{"compound": "MnPd4", "space_group": "P-1", "system": "[010] axis strained by +1%, remaining dimensions unchanged", "method": "DFT-LDA", "calculated band gap [eV]": 0.00}